{"compound": "cubic spinel ZnGa₂O₄", "method": "rev-vdW-DF2", "elastic stiffness constant C33 [GPa]": 242, "elastic stiffness constant C44 [GPa]": 109, "elastic stiffness constant C66 [GPa]": 109}